* one Y adatom on free-standing monolayer h-BN with a Stone-Wales defect, at the highest point of the minimum-energy path through the sheet: r²SCAN+rVV10 (remark: the atom heals the defect) height above the mid-plane of the sheet -2.30 Å, Y Bader charge 0.41 e, atomic moment of yttrium by Hirshfeld analysis 0.65 μ_B, total magnetic moment 1 μ_B, r_min(Y–N) 2.69 Å, r_min(Y–B) 2.72 Å